wurtzite ZnO with Be on 8.33% of the cation sites, (0001) film at -1% biaxial strain, one quasi-random Zn44Be4O48 cell, uniform polarization reversal through the layered hexagonal structure by r2SCAN (remark: the same calculation in r2SCAN+rVV10 missed its lab check; real films switch at far lower fields) -> intrinsic coercive field from the path's steepest slope (forward) 34.4 MV/cm, intrinsic coercive field from the path's steepest slope (backward) 35.0 MV/cm
diffusion of the Ru self-interstitial along the coincidence interface of RuAl(110) with Ti-terminated TiN(111), 13:21 heterointerface supercell, azimuthal angle 11.3°, misfit strain of 1.7% and -1.2% accommodated in TiN by r2SCAN (remark: this method missed its lab check; an idealized interface) -> migration barrier (along [001]) 1.10 eV, migration barrier (along [1-10]) 1.10 eV, migration barrier in the easiest direction minus the bulk's 1.02 eV, migration barrier in the easiest direction minus the bulk's, plus the segregation energy -0.53 eV
step Ti(CH2)Cl3* → TiCl3* + CH2* on the (131) surface of C54-TiSi2 (a < b < c) with Si/Ti termination by RPBE//rev-vdW-DF2 -> activation barrier from the adsorbed reactant 0.26 eV
Al2AsSb (space group #115), Au_{i} defect, ordered alloy, chemical potentials referenced to the elemental phases by r²SCAN+rVV10 with HSE06 band edges (remark: a lower state may be missing; not checked against measurements) -> formation energy with Fermi level in mid gap 1.54 eV, most stable charge with Fermi level in mid gap 1 e